{"formula": "rhombohedral ordered PbZr₀.₅Ti₀.₅O₃", "sg": "R3m", "case": "Siᵢ", "xc": "r2SCAN", "remark": "this charge state isn't settled", "shortest Si–O separation, defect charge +4 [angstrom]": 1.69, "shortest Si–O separation, defect charge +2 [angstrom]": 1.64, "shortest Si–O separation, defect charge 0 [angstrom]": 1.67}
{"formula": "tetragonal lead titanium oxide", "case": "Si_Ti", "xc": "r2SCAN", "shortest Si–O separation, defect charge 0 [angstrom]": 1.65, "Si dopant offset from the lattice site at q = 0 [angstrom]": 0.04}
{"formula": "wurtzite ZnO", "sg": "P63mc", "case": "Si on Zn's site", "xc": "r2SCAN", "shortest Si–O separation, defect charge +2 [angstrom]": 1.66, "Si dopant offset from the lattice site at q = +2 [angstrom]": 0.02}
{"formula": "monoclinic tungstic oxide (WO₃)", "sg": "P2₁/c", "case": "Si_W", "xc": "DD-RSH-CAM", "remark": "this charge state isn't settled", "shortest Si–O separation, defect charge +2 [angstrom]": 1.59, "Si dopant offset from the lattice site at q = +2 [angstrom]": 0.80, "shortest Si–O separation, defect charge -2 [angstrom]": 1.62, "Si dopant offset from the lattice site at q = -2 [angstrom]": 0.13}
{"formula": "triclinic ordered Hf₀.₅Zr₀.₅O₂", "sg": "P1̄", "case": "Si_O, chemically ordered alloy, 2i lattice site, neighbour shell of 1 Hf, 2 Zr and 1 O with mean radius 2.20 Å", "xc": "HSE06", "shortest Si–O separation, defect charge +6 [angstrom]": 1.70, "Si dopant offset from the lattice site at q = +6 [angstrom]": 1.95, "shortest Si–O separation, defect charge +4 [angstrom]": 1.66, "Si dopant offset from the lattice site at q = +4 [angstrom]": 1.37, "shortest Si–O separation, defect charge +2 [angstrom]": 1.71, "Si dopant offset from the lattice site at q = +2 [angstrom]": 1.38}
{"formula": "rhombohedral YOF", "sg": "R-3m", "case": "Si on Y's site", "xc": "DD-RSH-CAM", "remark": "this charge state isn't settled", "shortest Si–O separation, defect charge +1 [angstrom]": 1.63, "Si dopant offset from the lattice site at q = +1 [angstrom]": 0.86, "shortest Si–O separation, defect charge -1 [angstrom]": 1.69, "Si dopant offset from the lattice site at q = -1 [angstrom]": 0.53}
{"formula": "Y₃Al₅O₁₂ garnet", "case": "Siᵢ", "xc": "r2SCAN", "shortest Si–O separation, defect charge +4 [angstrom]": 1.59, "shortest Si–O separation, defect charge +2 [angstrom]": 1.65, "shortest Si–O separation, defect charge 0 [angstrom]": 1.70}
{"formula": "tetragonal germanium oxide", "case": "Siᵢ", "xc": "r2SCAN", "shortest Si–O separation, defect charge +4 [angstrom]": 1.60, "shortest Si–O separation, defect charge +2 [angstrom]": 1.65}
{"formula": "corundum-type gallia", "case": "Si_O", "xc": "r2SCAN", "shortest Si–O separation, defect charge +6 [angstrom]": 1.78, "Si dopant offset from the lattice site at q = +6 [angstrom]": 2.05, "shortest Si–O separation, defect charge +4 [angstrom]": 1.76, "Si dopant offset from the lattice site at q = +4 [angstrom]": 2.15, "shortest Si–O separation, defect charge +2 [angstrom]": 1.71, "Si dopant offset from the lattice site at q = +2 [angstrom]": 1.25}
{"formula": "B-tantalum(V) oxide", "case": "Siᵢ", "xc": "DD-RSH-CAM", "remark": "this charge state isn't settled", "shortest Si–O separation, defect charge +4 [angstrom]": 1.74, "shortest Si–O separation, defect charge +3 [angstrom]": 1.72}
{"formula": "α-tellurium(IV) oxide", "sg": "P4₁2₁2", "case": "Siᵢ", "xc": "DD-RSH-CAM", "remark": "this charge state isn't settled", "shortest Si–O separation, defect charge +4 [angstrom]": 1.60, "shortest Si–O separation, defect charge +3 [angstrom]": 1.60, "shortest Si–O separation, defect charge +2 [angstrom]": 1.60, "shortest Si–O separation, defect charge +1 [angstrom]": 1.60}
{"formula": "m-zirconium oxide", "case": "Si_O, Wyckoff position 4e, coordinated by 3 Zr and 1 O at an average distance of 2.21 Å", "xc": "HSE06", "shortest Si–O separation, defect charge +6 [angstrom]": 1.61, "Si dopant offset from the lattice site at q = +6 [angstrom]": 2.52, "shortest Si–O separation, defect charge +4 [angstrom]": 1.66, "Si dopant offset from the lattice site at q = +4 [angstrom]": 1.36, "shortest Si–O separation, defect charge +2 [angstrom]": 1.71, "Si dopant offset from the lattice site at q = +2 [angstrom]": 1.39}